When an O vacancy with added H near the interface of amorphous La2O3 on amorphous SiO2 (6.0 Å into the amorphous SiO2 from interface 1) is calculated with HISS (remark: one site in one model; the passivant doesn't stay bonded at the defect; includes a wider rearrangement of the stack; its depth differs with its charge; the same calculation in HSE06 missed its lab check), the defect level (+3/+1) above E$_V$ of a-La$_2$O$_3$ is 2.21 eV.